DFT results

Compound	Space group	System	Functional	Thermopower at room temperature for a doping level of 1e+18 cm⁻³ [μV K⁻¹]	Thermopower at room temperature for a doping level of 1e+19 cm⁻³ [μV K⁻¹]	Thermopower at room temperature for a doping level of 1e+20 cm⁻³ [μV K⁻¹]
KH3F4	R-3c	CB electrons	r2SCAN with spin–orbit coupling	-426	-233	-80